r2SCAN gives NaBaB9O15 (R3c) an elastic stiffness constant C11 of 71.4 GPa, an elastic stiffness constant C12 of 28.1 GPa, an elastic stiffness constant C13 of 38.9 GPa, an elastic stiffness constant C33 of 104 GPa, an elastic stiffness constant C44 of 33.6 GPa and an elastic stiffness constant C14 of 15.9 GPa.

r2SCAN+U gives CaLaFeTaO6 (Pc) an elastic stiffness constant C44 of 80.7 GPa, an elastic stiffness constant C55 of 63.8 GPa, an elastic stiffness constant C66 of 51.9 GPa, an elastic stiffness constant C15 of 17.4 GPa, an elastic stiffness constant C25 of -1.6 GPa and an elastic stiffness constant C35 of 1.6 GPa.

r2SCAN predicts that TiIrPt2 (P4/mmm) has an elastic stiffness constant C11 of 433 GPa, an elastic stiffness constant C12 of 206 GPa, an elastic stiffness constant C13 of 206 GPa, an elastic stiffness constant C33 of 433 GPa, an elastic stiffness constant C44 of 183 GPa and an elastic stiffness constant C66 of 173 GPa.

r2SCAN predicts that MgCoSi2 (Cmcm) has an elastic stiffness constant C44 of 81.7 GPa, an elastic stiffness constant C55 of 130 GPa and an elastic stiffness constant C66 of 84.4 GPa.

r2SCAN predicts that Hf4Co3Ru (I4/mmm) has an elastic stiffness constant C11 of 275 GPa, an elastic stiffness constant C12 of 110 GPa, an elastic stiffness constant C13 of 104 GPa, an elastic stiffness constant C33 of 282 GPa, an elastic stiffness constant C44 of 81.6 GPa and an elastic stiffness constant C66 of 85.7 GPa.

r2SCAN+rVV10 gives GaCr3VTe8 (R3m) an elastic stiffness constant C11 of 81.6 GPa, an elastic stiffness constant C12 of 30.5 GPa, an elastic stiffness constant C13 of 25.0 GPa, an elastic stiffness constant C33 of 80.7 GPa, an elastic stiffness constant C44 of 15.3 GPa and an elastic stiffness constant C14 of 1.1 GPa.

r2SCAN predicts that Nb5Bi (Cmmm) has an elastic stiffness constant C44 of 65.1 GPa, an elastic stiffness constant C55 of 67.5 GPa and an elastic stiffness constant C66 of 6.1 GPa.

r2SCAN+rVV10 gives Cd3ZnTe4 (I-42m) an elastic stiffness constant C11 of 57.7 GPa, an elastic stiffness constant C12 of 38.5 GPa, an elastic stiffness constant C13 of 38.5 GPa, an elastic stiffness constant C33 of 57.4 GPa, an elastic stiffness constant C44 of 22.0 GPa and an elastic stiffness constant C66 of 22.3 GPa.

r2SCAN predicts that Nb3Fe4B7 (Cmcm) has an elastic stiffness constant C11 of 452 GPa, an elastic stiffness constant C12 of 170 GPa, an elastic stiffness constant C13 of 170 GPa, an elastic stiffness constant C22 of 534 GPa, an elastic stiffness constant C23 of 128 GPa and an elastic stiffness constant C33 of 537 GPa.

r2SCAN predicts that VMnIr2 (P4/mmm) has an elastic stiffness constant C11 of 354 GPa, an elastic stiffness constant C12 of 161 GPa, an elastic stiffness constant C13 of 190 GPa, an elastic stiffness constant C33 of 365 GPa, an elastic stiffness constant C44 of 170 GPa and an elastic stiffness constant C66 of 195 GPa.

r2SCAN predicts that Ag4Al5 (P-1) has an elastic stiffness constant C11 of 138 GPa, an elastic stiffness constant C12 of 82.5 GPa, an elastic stiffness constant C13 of 75.6 GPa, an elastic stiffness constant C22 of 125 GPa, an elastic stiffness constant C23 of 81.1 GPa and an elastic stiffness constant C33 of 157 GPa.

r2SCAN predicts that Ti3ZnN (Cmcm) has an elastic stiffness constant C44 of 105 GPa, an elastic stiffness constant C55 of 104 GPa and an elastic stiffness constant C66 of 120 GPa.

r2SCAN+rVV10 predicts that C18H20N2O14S2 (P-1) has an elastic stiffness constant C45 of 2.1 GPa, an elastic stiffness constant C46 of 1.5 GPa and an elastic stiffness constant C56 of 1.8 GPa.

r2SCAN gives Ca2Ag3AsO6 (C2/m) an elastic stiffness constant C44 of 9.5 GPa, an elastic stiffness constant C55 of 14.1 GPa, an elastic stiffness constant C66 of 41.2 GPa, an elastic stiffness constant C15 of -1.1 GPa, an elastic stiffness constant C25 of -0.9 GPa and an elastic stiffness constant C35 of -9.5 GPa.

r2SCAN+U predicts that Ca2FeTa2O8 (C2/c) has an elastic stiffness constant C46 of 1.9 GPa.

r2SCAN gives SrMgGa2Si (Imm2) an elastic stiffness constant C44 of 24.1 GPa, an elastic stiffness constant C55 of 44.3 GPa and an elastic stiffness constant C66 of 35.1 GPa.

r2SCAN gives Fe4B3 (C2/c) an elastic stiffness constant C11 of 443 GPa, an elastic stiffness constant C12 of 90.2 GPa, an elastic stiffness constant C13 of 96.5 GPa, an elastic stiffness constant C22 of 392 GPa, an elastic stiffness constant C23 of 137 GPa and an elastic stiffness constant C33 of 417 GPa.

r2SCAN predicts that HoNiC2 (Amm2) has an elastic stiffness constant C44 of 144 GPa, an elastic stiffness constant C55 of 97.0 GPa and an elastic stiffness constant C66 of 88.8 GPa.

r2SCAN gives Zr2NiGe2 (C2/m) an elastic stiffness constant C46 of 3.4 GPa.

r2SCAN gives BaPt2Ga2 (P4/nmm) (remark: elastically unstable) an elastic stiffness constant C11 of 130 GPa, an elastic stiffness constant C12 of 64.5 GPa, an elastic stiffness constant C13 of 79.2 GPa, an elastic stiffness constant C33 of 113 GPa, an elastic stiffness constant C44 of 34.3 GPa and an elastic stiffness constant C66 of -1.2 GPa.

r2SCAN predicts that Hf2Ni3Si4 (Cmce) has an elastic stiffness constant C44 of 93.6 GPa, an elastic stiffness constant C55 of 116 GPa and an elastic stiffness constant C66 of 92.0 GPa.

r2SCAN predicts that AgZn3InS5 (P1) has an elastic stiffness constant C11 of 125 GPa, an elastic stiffness constant C12 of 45.0 GPa, an elastic stiffness constant C13 of 46.0 GPa, an elastic stiffness constant C22 of 105 GPa, an elastic stiffness constant C23 of 55.2 GPa and an elastic stiffness constant C33 of 107 GPa.

r2SCAN gives La2AuIn (Fm-3m) an elastic stiffness constant C11 of 71.4 GPa, an elastic stiffness constant C12 of 50.2 GPa and an elastic stiffness constant C44 of 16.6 GPa.

r2SCAN predicts that La2NiAu (Pmc21) has an elastic stiffness constant C44 of 9.5 GPa, an elastic stiffness constant C55 of 13.9 GPa and an elastic stiffness constant C66 of 19.4 GPa.